According to harmonic transition-state theory on RPBE//rev-vdW-DF2, the dissociation of adsorbed Ru(C<sub>2</sub>H<sub>5</sub>) into adsorbed Ru(C<sub>2</sub>H<sub>4</sub>) and H on Ru(10-11) (remark: the barrier may be too low, as DFT didn't follow the whole path) has a decadic logarithm of the forward rate coefficient in s⁻¹ at 200 °C of 8.7, a decadic logarithm of the forward rate coefficient in s⁻¹ at 300 °C of 9.3, a decadic logarithm of the forward rate coefficient in s⁻¹ at 400 °C of 9.8 and a base-10 logarithm of the per-site reverse rate constant in s⁻¹ at 300 °C and unit coverages of 8.1.